Computed values

Within r²SCAN molecular dynamics, the recoil ejection of NH from the surface of β-Si3N4(0001) with 6.0 F and 6.0 NH per nm² (kick along the outward normal to the group NH as a whole, which has 2 N-Si bonds to the surface and whose N lies 1.32 Å below the highest atom, 1.50 nm² cell at 0 K, one trajectory after a recoil of 12.06 eV) is found to have a PE gain (t = 4.46 fs) of 2.22 eV, a PE gain (t = 9.73 fs) of 5.75 eV, a PE gain (t = 16.45 fs) of 7.02 eV, a PE gain (t = 24.87 fs) of 7.53 eV, a PE gain (t = 35.13 fs) of 8.96 eV and a PE gain (t = 47.59 fs) of 9.63 eV. An In atom (bonded to 5 O and 1 H; to 6 O without the defect; 1.84 Å from the defect) at an O vacancy holding one H (charge +1; as H on metal; the missing O was bonded to 3 In and 1 Zn; nearest metals Zn at 2.2 Å, In at 2.2 Å, In at 2.3 Å, In at 2.3 Å and Zn at 3.4 Å) in amorphous indium zinc oxide with an atomic In:Zn ratio of 2:1 was studied in LAK on r²SCAN geometries (remark: such values missed their lab check, which had only other elements; a learned potential made the glass; the sign means little, as η is near 1), where its indium-115 quadrupolar coupling C_Q equals 167 MHz. One triplet O2 molecule in amorphous SiOCN with 11% H (modelled as Si40O40N18C10H14) (at one cell's bottleneck, in a ring of 7 Si, 2 N and 5 O atoms, centred 1.73 Å from the nearest atom of the undisturbed glass, closest contact O to O 2.37 Å) was studied in transition-state theory on r²SCAN+rVV10 (remark: not checked against measurements; the glass is a bond-switching model; the search can miss sites where the gas takes an electron or reacts; uncertain by an order of magnitude or more; a real film may be far more permeable), where its base-10 logarithm of the gas permeability of that cell in mol/(m·s·Pa) at 25 °C in the dilute limit equals -43.0, its base-10 logarithm of the gas permeability of that cell in mol/(m·s·Pa) at 200 °C in the dilute limit equals -32.9 and its base-10 logarithm of the gas permeability of that cell in mol/(m·s·Pa) at 400 °C in the dilute limit equals -27.8. A C atom (in C14H17Ru; bonded to H, 2 C and Ru; one of 8 alike) of the adsorbed product of the step Ru(EtCp)2 → C14H17Ru* + H* (Ru(EtCp)2 dissociates at a C-H bond of an ethyl's CH3) on Ir(111)-(2×2) with 0.25 ML of O in fcc sites (θ = 0.98 nm⁻²) was studied in r²SCAN on r²SCAN+rVV10 geometries (remark: the product may have lower forms), where its net Bader charge of the carbon atom in the ground state equals -0.13 e and its initial-state C 1s CLS range over like atoms (max − min) equals 0.20 eV. An N atom (in H3N2; bonded to H and N, and to 2 Rh of the surface) of the adsorbed product of the step N2H4 → NHNH2* + H* (N2H4 dissociates at a bond to H) on bare Rh(111) (coverage 1.01 per nm²) was studied in PBEsol ΔSCF on r²SCAN+rVV10 geometries (remark: not checked against measurements; the product may have lower forms), where its N 1s CLS (reference: N bonded to 2 H and N in N2H4 gas, adsorbate-free surface WF added) equals -1.27 eV. Sn on P's site in zinc-blende BP (F-43m) (with the pure elements as reservoirs) was studied in rev-vdW-DF2 with HSE06 band edges (remark: not checked against measurements), where its E_form (EF at midgap) equals 3.54 eV and its most stable charge state with the Fermi level at midgap equals -1 e. A Ga atom (neighbours O at 1.84, 1.86, 1.91, 1.99 and 2.13 Å; nearest metal Ga at 2.95 Å) in amorphous In-Ga-Zn oxide (In:Ga:Zn = 3:1:1) (defect-free, quenched sample 1) was studied in HSE06 ΔSCF on r²SCAN geometries (remark: not checked against measurements; a learned potential made the glass), where its Ga 2p binding energy relative to the average for gallium in the defect-free film equals -0.19 eV. Within r²SCAN+rVV10, Sr-doped, O-deficient tetragonal HfO2 (P42/nmc) with Sr on 6.25% of cation sites and compensating vacancies on 3.12% of O sites (on a (001) polar-phase template at 0% epitaxial strain, in its own energetically favored orientation, one Hf30Sr2O62 quasirandom configuration) (remark: not checked against measurements; the tetragonal cell is distorted, and is tetragonal only on average) is found to have a direction-averaged optical permittivity of 4.62. A vacancy on the Ga sublattice in InGaZnO4 (No. 10) (ordered-cation model, N↑ − N↓ equivalent to 1 μB at q = 0 and 0 μB at q = -1) was studied in HSE06 (remark: one charge is never the lowest (negative U); the same atoms are lower as another defect; such values missed their lab check), where its relaxation energy in charge state 0, from the equilibrium geometry of charge state -1 equals 1.37 eV, its electron–phonon coupling strength (Huang–Rhys factor) in charge state 0, from the geometry of charge state -1 equals 48, its effective phonon frequency ħΩ for charge state 0 in the 0/-1 configuration coordinate diagram equals 25 meV, its relaxation energy in charge state -1, from the equilibrium geometry of charge state 0 equals 1.55 eV, its electron–phonon coupling strength (Huang–Rhys factor) in charge state -1, from the geometry of charge state 0 equals 56 and its effective phonon frequency ħΩ for charge state -1 in the 0/-1 configuration coordinate diagram equals 25 meV. C in an interstitial position in Al3Sc (No. 221) (p(CH4) = p(H2) = 1 bar, assuming no compound formation) was studied in PBEsol on rescaled r²SCAN geometries (remark: not checked against measurements), where its log10 of the equilibrium concentration of dissolved C in atoms per host atom at 100 °C equals -21.5, its log10 of the equilibrium concentration of dissolved C in atoms per host atom at 400 °C equals -9.7 and its log10 of the equilibrium concentration of dissolved C in atoms per host atom at 800 °C equals -4.0. Within scalar-relativistic r²SCAN, a neutral Mg atom interacting with a neutral Cr atom in vacuum (minimum-energy electronic state among those found) is found to have an energy spacing of the two most stable electronic configurations identified at an interatomic distance of 1.2 Å of 0.14 eV, an energy spacing of the two most stable electronic configurations identified at an interatomic distance of 1.3 Å of 0.12 eV, an energy spacing of the two most stable electronic configurations identified at an interatomic distance of 1.4 Å of 0.11 eV, an energy spacing of the two most stable electronic configurations identified at an interatomic distance of 1.6 Å of 0.15 eV, an energy spacing of the two most stable electronic configurations identified at an interatomic distance of 1.8 Å of 0.50 eV and an energy spacing of the two most stable electronic configurations identified at an interatomic distance of 2 Å of 0.82 eV. Within RPBE//r²SCAN+rVV10, the removal of one surface atom as Cu(g) on initially clean Cu(111) after adsorption of 18.2 S atoms per nm² (in-plane supercell area: 0.66 nm2) (remark: not checked against measurements; a rebuilt layer, which a real surface needn't reach; an upper bound) is found to have an energy cost of removal at the easiest site found, with any ligands abstracted from the surface of 3.50 eV.